{"compound": "strontium-doped Hf₀.₇₅Zr₀.₂₅O₂, antipolar orthorhombic phase (Pbca), 6.25% of cation sites doped, 3.12% of oxygen sites vacant as compensation", "system": "relaxed lattice parameters and positions (zero stress), one Hf₂₃Zr₇Sr₂O₆₂ SQS, no configurational averaging", "method": "HSE06 on r2SCAN+rVV10 geometries", "remark": "not checked against measurements", "energy above the polar orthorhombic phase (Pca2_1) [meV per formula unit]": -20.2}
{"compound": "tetragonal P42/nmc ZrO₂ with Sc and W substituting 6.25% and 3.12% of the cations, respectively", "system": "relaxed lattice parameters and positions (zero stress), one Zr₂₉Sc₂WO₆₄ SQS, no configurational averaging", "method": "r2SCAN+rVV10", "remark": "this method missed its lab check", "energy above the polar orthorhombic phase (Pca2_1) [meV per formula unit]": 22.8}